Calculated properties

## FeNi3 intermetallic (Imm2, #44)
r2SCAN results
elastic constant C44: 70.0 GPa
elastic constant C55: 80.9 GPa
elastic constant C66: 67.0 GPa